Computed values

crystal  symmetry  case  method  remark  result
LaGa2Al4  Cmmm  -  r²SCAN+SOC  -  heat of formation -0.3 eV per atom
intermetallic HfAuZn₄  No. 191  (11-20) slab, slab thickness = 6.4 Å  r²SCAN+D3(BJ)+SOC  doubtful: it includes the strain energy of another functional's geometry  surface energy 1.7 J m-2